{"formula": "(0001) face of β-Si3N4 bearing 6.0 NH2 and 6.0 NH per 100 Å²", "case": "reaction N-Ti(NMe2)3* + N2H4 → N-Ti(NMe2)2(NHNH2)* + HNMe2 (co-reactant's ligand exchange; following N-H* + Ti(NMe2)4 → N-Ti(NMe2)3* + HNMe2; the grafted Ti is bonded to one NH of the surface), slab area 1.50 nm² per cell", "xc": "r2SCAN+rVV10", "remark": "this method missed its lab check on barriers", "E_act (adsorbed reactants → TS) [eV]": 1.00, "ETS relative to the separated reactants [eV]": 0.29, "activation barrier for the reverse reaction, starting from the adsorbed products [eV]": 0.30, "overall barrier Eb (biggest climb from any state to a downstream state, up to and including desorption) [eV]": 1.00}
{"formula": "α-cristobalite SiO2(101) surface with 4.9 single silanol groups/nm²", "case": "reaction O-Si(OMe)3* + H2O → O-Si(OH)(OMe)2* + MeOH (co-reactant's ligand exchange; following O-H* + Si(OMe)4 → O-Si(OMe)3* + MeOH; the grafted Si is bonded to one O of the surface), slab area 1.63 nm² per cell", "xc": "HSE06-D3(BJ)//r2SCAN+rVV10 with a CCSD(T) cluster correction", "remark": "r2SCAN+rVV10 missed its lab check on barriers; a higher saddle may lie on the way", "E_act (adsorbed reactants → TS) [eV]": 1.49, "ETS relative to the separated reactants [eV]": 0.74, "activation barrier for the reverse reaction, starting from the adsorbed products [eV]": 1.13}